First-principles data

At the r2SCAN level, a TaKN2(101) slab (No. 122) shows an ionization energy of 3.31 eV.
According to r²SCAN+rVV10, CrVB8 (No. 10) has a density of 4.19 g/cm³, an energy above competing phases of 77 meV/atom, a cohesive energy of 6.21 eV/atom and a states at Fermi level of 0.21 per eV per atom.